First-principles data

transition-state theory on rev-vdW-DF2//r2SCAN+rVV10 predicts that tricarbonyl(trimethylenemethane)ruthenium adsorbed on a full inhibitor layer of thiophene (bound by thiophene → C4H4S*; 2.5 per nm²), less one molecule per cell, on bare Ru(0001) slab (supercell area 1.57 nm², p_gas = 10 Pa) (remark: not checked against measurements; it binds more strongly between the inhibitors; with estimated vibrations) has a base-10 logarithm of the equilibrium fractional coverage of the intact adsorbate at 250 °C, without reactions of -8.0.